Simulation summary

1. Hf4ZrC2N3 (I4mm): PBEsol compression modulus 265 GPa
2. Pb4Sn3S7 (R3m, rhombohedral): PBEsol compression modulus 60 GPa
3. Cs2GeBr6 (Fm-3m, cubic): PBEsol compression modulus 11 GPa
4. Zr2RhCo (Cmcm, orthorhombic): MACE-MPA-0 (machine-learned potential) compression modulus 134 GPa
5. FeCoNi8 (P4/m): MACE-MPA-0 (machine-learned potential) compression modulus 209 GPa
6. AgHg2GaS2Se2 (Cm, monoclinic): PBEsol compression modulus 49 GPa
7. Fe8Co2Si (C2/m, monoclinic): PBEsol compression modulus 213 GPa
8. MnCu3Al6 (P3m1, trigonal): MACE-MPA-0 (machine-learned potential) compression modulus 104 GPa